{"compound": "Al8O5(BO4)(BO3)3", "space_group": "C2/m, No. 12", "method": "r²SCAN + spin-orbit coupling", "r2SCAN gap with the coupling [eV]": 5.00}
{"compound": "ordered Ge0.5Si0.5As0.5P0.5", "space_group": "P3m1, No. 156", "method": "r²SCAN+rVV10", "mean electron mass [m_e]": 0.36}
{"compound": "PbZn2(BO3)2", "space_group": "Pccn, No. 56", "method": "r2SCAN", "energy of formation [eV/atom]": -2.04}
{"compound": "Tl(H2S)(SH)", "space_group": "P-1", "method": "r²SCAN+rVV10", "bulk over shear modulus": 2.15, "longitudinal sound speed [km/s]": 2.03, "transverse sound speed [km/s]": 1.09, "mean sound speed [km/s]": 1.22, "Debye temperature [K]": 138, "minimum lattice thermal conductivity [W/(m K)]": 0.34}
{"compound": "Y3Cu4In7", "space_group": "C2/m, No. 12", "method": "r2SCAN", "electrons per atom (filled shells, Y 4d)": 2.1, "band centre from the Fermi level (filled shells, Y 4d) [eV]": -2.14, "electrons per atom (filled shells, Cu 3d)": 9.7, "band centre from the Fermi level (filled shells, Cu 3d) [eV]": -3.05, "electrons per atom (filled shells, In 5s)": 1.1, "band centre from the Fermi level (filled shells, In 5s) [eV]": -6.03}
{"compound": "La2Zn2Sn3", "space_group": "Cmcm", "method": "r2SCAN", "theoretical band gap [eV]": 0.00}
{"compound": "Cd2Sb3I", "space_group": "C2/c, No. 15", "method": "r²SCAN+rVV10", "mean Bader basin volume (Cd) [Å³]": 24.3, "mean Bader basin volume (Sb) [Å³]": 34.2, "mean Bader basin volume (I) [Å³]": 46.5}
{"compound": "GeF3", "space_group": "Fm-3m", "method": "HSE06", "theoretical least direct gap [eV]": 5.81, "theoretical band gap with spin-orbit coupling [eV]": 5.15}
{"compound": "Y3Rh2Ga9", "space_group": "Immm, No. 71", "method": "r2SCAN", "permittivity at 633 nm (ε1)": 0.89, "permittivity at 633 nm (ε2)": 30}
{"compound": "Ba4IrGa", "space_group": "C2/c, No. 15", "method": "r2SCAN", "magnetisation [T]": 0.001, "spin polarisation at Fermi level [%]": -61}
{"compound": "Ba5LaSe6", "space_group": "C2/m, No. 12", "method": "r²SCAN+rVV10", "shear modulus [GPa]": 25.8, "Young's modulus [GPa]": 65.1, "Poisson ratio": 0.26, "density [g/cm³]": 5.24, "hydrostatic bulk modulus [GPa]": 45.5, "universal anisotropy index": 1.4}
{"compound": "KLiPbCl4", "space_group": "P21/m", "method": "r²SCAN shifted to the HSE06 gap + spin-orbit coupling", "refractive index at long wavelengths": 1.86, "electronic permittivity": 3.47, "refractive index at 589 nm": 1.92, "birefringence at long wavelengths": 0.078, "birefringence at 589 nm": 0.086, "Abbe number": 21}
{"compound": "Ca2Ag3Al2", "space_group": "C2/m, No. 12", "method": "r2SCAN", "mean Bader basin volume (Ca) [Å³]": 15.3, "mean Bader basin volume (Ag) [Å³]": 28.2, "mean Bader basin volume (Al) [Å³]": 19.5}
{"compound": "Tm5Si2Sb2", "space_group": "Cmce, No. 64", "method": "r2SCAN", "field gradient Vzz (Si) [×10²¹ V/m²]": 2.42, "field gradient's asymmetry (Si)": 0.22, "field gradient Vzz (Sb) [×10²¹ V/m²]": -2.96, "field gradient's asymmetry (Sb)": 0.74, "quadrupole coupling size (Sb) [MHz]": 38.9, "highest NQR line (Sb) [MHz]": 10.7}
{"compound": "NaLiMoCl6", "space_group": "P-31c", "method": "HSE06", "theoretical least direct gap [eV]": 1.53}
{"compound": "La2PdAs", "space_group": "Cmcm, No. 63", "method": "r²SCAN+rVV10", "reflectance (450 nm) [%]": 37, "reflectance (550 nm) [%]": 40, "reflectance (633 nm) [%]": 37, "reflectance (650 nm) [%]": 38}
{"compound": "ordered ZnTe0.5Se0.5", "space_group": "P-4m2, No. 115", "method": "r²SCAN+rVV10", "distance to the next valence band [eV]": 0.00}
{"compound": "TaNb2Al2", "space_group": "P4/mbm", "method": "r2SCAN", "interband ε2 (0.5 eV)": 58, "interband ε2 (0.75 eV)": 35, "interband ε2 (1 eV)": 28, "interband ε2 (1.25 eV)": 24, "interband ε2 (1.5 eV)": 22, "interband ε2 (2 eV)": 18}
{"compound": "Nb3Co4B7", "space_group": "Cmcm, No. 63", "method": "r2SCAN", "elastic constant (C11) [GPa]": 468, "elastic constant (C12) [GPa]": 201, "elastic constant (C13) [GPa]": 213, "elastic constant (C22) [GPa]": 576, "elastic constant (C23) [GPa]": 124, "elastic constant (C33) [GPa]": 551}
{"compound": "MnAs3O9", "space_group": "C222_1, No. 20", "method": "HSE06", "sizes of the largest moments within atomic spheres (Mn) [μB]": 3.42}
{"compound": "Sr4LaFe4CrO15", "space_group": "Cm", "method": "r²SCAN+U", "distance to the next valence band of its spin [eV]": 0.08}
{"compound": "Cs6VCl8", "space_group": "Fm-3m", "method": "r²SCAN+U+rVV10", "mean Bader basin volume (Cs) [Å³]": 38.6, "mean Bader basin volume (V) [Å³]": 12.3, "mean Bader basin volume (Cl) [Å³]": 35.4}
{"compound": "Mg8Ni2Pd", "space_group": "C2/m, No. 12", "method": "r2SCAN", "mean Bader basin volume (Mg) [Å³]": 7.4, "mean Bader basin volume (Ni) [Å³]": 42.9, "mean Bader basin volume (Pd) [Å³]": 47.4}
{"compound": "YCu4P3", "space_group": "P4/nmm", "method": "r2SCAN", "interband ε2 (3 eV)": 17, "interband ε2 (5 eV)": 7.8}